Simulation summary

Within HSE06 hybrid DFT, BiOF (bismuth oxyfluoride) [Pbcm, no. 57] is found to have a net magnetic moment of 0.00 μB/atom.